DFT (r2SCAN) gives Mn3Ni (P4/mmm) a colour parameter L* of 71, an a* value of -1, a b* of -1 and a metric chroma C*ab of 1. DFT (r2SCAN) gives Mg8RuIn2 (Immm) a resistivity × MFP, worst axis of 21.5 ×10⁻¹⁶ Ω m². r2SCAN+rVV10 predicts that CuIn3P2Te2 (#115) has a splitting of the top two valence bands of 0.00 eV. DFT (r2SCAN) gives ordered ZrTiGe0.5Si0.5 (#99) a real part of the relative permittivity at 633 nm of 3.8 and an imaginary part of the dielectric constant at a wavelength of 633 nm of 20. hybrid DFT (HSE06) gives LiCaVF6 (#149) a max abs(m) in V atomic spheres of 1.55 μB. DFT (r2SCAN) gives Ni4Pt5 (I4/mmm) a mean Bader atomic volume of nickel of 10.5 Å³ and a mean Bader atomic volume of platinum of 16.0 Å³. DFT (r2SCAN) predicts that Pd2PtZn5 (I4/mmm) has a V/N of 14.0 Å3/atom. hybrid DFT (HSE06) gives Co2P5O16 (#13) a computed Eg of 1.23 eV. r2SCAN+rVV10 shifted to the HSE06 gap gives Ba3AgNbS6 (R-3c) a real part of the refractive index at 589 nm with the electric field perpendicular to c of 3.56 and a refractive index along the c axis at 589 nm of 3.41. DFT (r2SCAN) gives LaSiP3 (#14) an electron effective mass of 0.52 m0. DFT (r2SCAN) predicts that Y6Au5Zn (#65) has an Y 4d partial density of states at the Fermi level per eV per Y atom of 0.65, an Au 5d partial density of states at the Fermi level per eV per Au atom of 0.069 and a Zn 3d partial density of states at the Fermi level per eV per Zn atom of 0.010. hybrid DFT (HSE06) gives Hf(CN2)2 (#60) a computed Eg of 3.86 eV.